interstitial H in non-crystalline Ga-Zn oxide of metal ratio Ga:Zn = 5:1, q = +1, hydroxyl site: O coordinated by Ga (1.90 Å), Ga (1.90 Å), next O 2.42 Å away from H | r2SCAN (remark: a learned potential made the glass; this method's wavenumbers just missed their lab check) | O-H stretching frequency in the harmonic approximation 3692 cm-1 | r(O–H) 0.969 Å | Bader charge of H 0.63 e
H_i in amorphous InGaZnO4 with a low mass density of 5.53 g/cm³, q = +1, hydroxyl site: O coordinated by Ga (1.95 Å), Zn (2.07 Å), Zn (2.36 Å), next O 2.38 Å away from H | r2SCAN (remark: a learned potential made the glass; this method's wavenumbers just missed their lab check) | O-H stretching frequency in the harmonic approximation 3732 cm-1 | r(O–H) 0.968 Å | Bader charge of H 0.59 e
hydrogen interstitial (H_i) in a-In-Ga-Zn-O with In:Ga:Zn = 1:1:4, -1 charge, hydroxyl H on an O linked to Zn at 1.96, 2.11, 2.43 Å, next O at 1.73 Å from H | r2SCAN (remark: a learned potential made the glass; this method's wavenumbers just missed their lab check) | O-H stretching frequency in the harmonic approximation 3197 cm-1 | r(O–H) 0.991 Å | Bader charge of H 0.60 e
hydrogen interstitial (H_i) in a-In-Ga-Zn-O with In:Ga:Zn = 10:1:1, +1 charge, hydroxyl H on an O linked to In at 2.16, 2.29, 2.46 Å, next O at 2.58 Å from H | r2SCAN (remark: a learned potential made the glass; this method's wavenumbers just missed their lab check) | O-H stretching frequency in the harmonic approximation 3663 cm-1 | r(O–H) 0.972 Å | Bader charge of H 0.60 e
interstitial H in non-crystalline In-Ga oxide of metal ratio In:Ga = 1:1, q = +1, hydroxyl site: O coordinated by In (2.16 Å), In (2.36 Å), next O 2.2 Å away from H | r2SCAN (remark: a learned potential made the glass; this method's wavenumbers just missed their lab check) | O-H stretching frequency in the harmonic approximation 3572 cm-1 | r(O–H) 0.976 Å | Bader charge of H 0.59 e
interstitial H in non-crystalline In-Ga oxide of metal ratio In:Ga = 1:5, -1 charge, hydroxyl H on an O linked to Ga at 1.97, 2.09, 2.25 Å, next O at 2.3 Å from H | r2SCAN (remark: a learned potential made the glass; this method's wavenumbers just missed their lab check) | O-H stretching frequency in the harmonic approximation 3746 cm-1 | r(O–H) 0.964 Å | Bader charge of H 0.59 e
hydrogen interstitial (H_i) in a-In-Ga-Zn-O with In:Ga:Zn = 2:1:2, Q = -1, μ3-hydroxo, r(Zn–O) = 1.96, 2.24 Å, r(Ga–O) = 1.96 Å, shortest r(H···O′) = 1.65 Å | r2SCAN (remark: a learned potential made the glass; this method's wavenumbers just missed their lab check) | O-H stretching frequency in the harmonic approximation 2951 cm-1 | r(O–H) 1.004 Å | Bader charge of H 0.62 e
interstitial H in amorphous In-Ga-Zn oxide (In:Ga:Zn = 2:3:1), charge +1, as a hydroxyl whose O is bonded to Ga at 1.85 Å, In at 2.21 Å, with the next O 1.71 Å from H | r2SCAN (remark: a learned potential made the glass; this method's wavenumbers just missed their lab check) | O-H stretching frequency in the harmonic approximation 3042 cm-1 | r(O–H) 1.000 Å | Bader charge of H 0.63 e
interstitial H in non-crystalline Ga-Zn oxide of metal ratio Ga:Zn = 1:1, -1 charge state, Ga–OH–Zn hydroxyl, d(Ga–O) = 1.87 Å, d(Zn–O) = 2.10 Å, d(H···O) = 2.33 Å to the next O | r2SCAN (remark: a learned potential made the glass; this method's wavenumbers just missed their lab check) | O-H stretching frequency in the harmonic approximation 3814 cm-1 | r(O–H) 0.961 Å | Bader charge of H 0.58 e
interstitial hydrogen in amorphous In2O3, +1 charge, hydroxyl H on an O linked to In at 2.14, 2.17, 2.20 Å, next O at 1.42 Å from H | r2SCAN (remark: a learned potential made the glass; this method's wavenumbers just missed their lab check) | O-H stretching frequency in the harmonic approximation 2183 cm-1 | r(O–H) 1.044 Å | Bader charge of H 0.62 e
hydrogen interstitial (H_i) in a-In-Ga-Zn-O with In:Ga:Zn = 1:4:1, +1 charge state, Ga–OH–Zn hydroxyl, d(Ga–O) = 1.84 Å, d(Zn–O) = 2.05 Å, d(H···O) = 1.96 Å to the next O | r2SCAN (remark: a learned potential made the glass; this method's wavenumbers just missed their lab check) | O-H stretching frequency in the harmonic approximation 3426 cm-1 | r(O–H) 0.981 Å | Bader charge of H 0.62 e
hydrogen interstitial (H_i) in a-In-Ga-Zn-O with In:Ga:Zn = 1:1:2, q = +1, hydroxyl site: O coordinated by Ga (1.89 Å), Ga (1.93 Å), next O 1.74 Å away from H | r2SCAN (remark: a learned potential made the glass; this method's wavenumbers just missed their lab check) | O-H stretching frequency in the harmonic approximation 3182 cm-1 | r(O–H) 0.993 Å | Bader charge of H 0.63 e
interstitial H in non-crystalline In-Zn oxide of metal ratio In:Zn = 1:1, +1 charge, hydroxyl H on an O linked to In at 2.07, 2.30, 2.47 Å, next O at 1.53 Å from H | r2SCAN (remark: a learned potential made the glass; this method's wavenumbers just missed their lab check) | O-H stretching frequency in the harmonic approximation 2790 cm-1 | r(O–H) 1.010 Å | Bader charge of H 0.63 e
interstitial H in non-crystalline Ga-Zn oxide of metal ratio Ga:Zn = 2:1, q = -1, hydroxyl site: O coordinated by Ga (1.93 Å), Ga (2.15 Å), next O 2.51 Å away from H | r2SCAN (remark: a learned potential made the glass; this method's wavenumbers just missed their lab check) | O-H stretching frequency in the harmonic approximation 3748 cm-1 | r(O–H) 0.966 Å | Bader charge of H 0.59 e
interstitial H in amorphous Ga2O3, charge -1, as a hydroxyl whose O is bonded to Ga at 1.92 Å, Ga at 2.04 Å, with the next O 1.52 Å from H | r2SCAN (remark: a learned potential made the glass; this method's wavenumbers just missed their lab check) | O-H stretching frequency in the harmonic approximation 2704 cm-1 | r(O–H) 1.015 Å | Bader charge of H 0.64 e
interstitial H in amorphous In-Ga-Zn oxide (In:Ga:Zn = 1:3:2), charge +1, as a hydroxyl whose O is bonded to Ga at 1.91 Å, Ga at 1.95 Å, with the next O 1.66 Å from H | r2SCAN (remark: a learned potential made the glass; this method's wavenumbers just missed their lab check) | O-H stretching frequency in the harmonic approximation 3139 cm-1 | r(O–H) 0.993 Å | Bader charge of H 0.63 e